DFT results

## Sr2CaSi6 (P6/mmm)
r2SCAN meta-GGA results
Si–Si nearest-neighbor distance: 2.35 Å
minimum Ca–Si interatomic distance: 3.27 Å
minimum Sr–Si interatomic distance: 3.28 Å